Computed values

DFT (r2SCAN) run on α-quartz SiO2 [P3221], S migration by the interstitial mechanism, path: the lowest for long-range travel along one line, charge 0 (remark: a rival form or path lies close; not checked against measurements) finished: ΔV_m (> 0 if the migration barrier rises under compression) = -6.6 Å3, strain derivative of the migration barrier for biaxial strain in the (001) plane (tensile positive) = -1 meV/%, lower limit over orientations of the slope of hopping barrier versus tensile strain, uniaxial loading along [100] = -15 meV/%, maximum strain derivative of the migration barrier over orientations, uniaxial stress along [100] (tensile strain positive) = 29 meV/%
B2GP-PLYP-D3(BJ)//ωB97X-D3(BJ) run on gas-phase dissociative attachment (e + CH2CN → CH2 + CN⁻), parent molecule: cyanomethyl radical (remark: not checked against measurements) finished: thermodynamic threshold (T = 0 K) = 2.01 eV